Compound	Space group	System	Functional	Remark	Result
HfSiO₄	#141	silicon–lanthanum complex (Si_Hf–La_Hf), charge -1, atom: O with 1 Si at 1.60 Å and 1 Hf at 2.11 Å, 2.7 Å from the defect	HSE06 ΔSCF on r2SCAN geometries	such values missed their lab check	core-level O 1s binding-energy shift (relative to the perfect crystal) -1.41 eV
hydroxylated monoclinic HfO2(-111), with 2.3 terminal OH and 2.3 bridging OH per nm²	-	O atom (in Cl2OV; bonded to V, and to Hf of the surface) of the adsorbed product of the step O-H* + VOCl3 → O-VOCl2* + HCl, coverage 0.76 per nm²	PBEsol ΔSCF on r2SCAN+rVV10 geometries	not checked against measurements; the product may have lower forms	core-level O 1s binding-energy shift (relative to O bonded to V in gaseous VOCl3) -2.66 eV